crystal & symmetry & theory & surface energy per unit area [J m-2] \\
\hline
Nb$_{2}$Se$_{3}$(10$\bar{1}$) & P2$_{1}$/m & r2SCAN+rVV10 & 0.35 \\